Calculated properties

Task: estimate the HSE06 result for the S_{O}-Hᵢ associate in monoclinic HfO₂ (charge 0, spin 1/2, on the O site with 3 Hf at a mean 2.08 Å, about C1 symmetry, nucleus: O with 4 Hf at 2.14 to 2.28 Å, 4.58 Å from the atom with the most spin) (remark: this charge is never the stable one).
Answer: ¹⁷O HFC principal value A_ii (lowest in magnitude) -10.5 MHz, ¹⁷O HFC principal value A_ii (second largest in magnitude) -10.6 MHz, largest-magnitude principal value of the ¹⁷O hyperfine tensor -17.2 MHz and core spin-polarisation contribution to A_iso(¹⁷O) 1.52 MHz